{"formula": "orthorhombic AlGa₃P₃Sb", "sg": "Pmm2", "case": "neutral missing Ga atom (site 1 of 3), periodic cell with 32 atoms", "xc": "HSE06 hybrid DFT", "calculated electronic gap between occupied and empty levels [eV]": 0.000}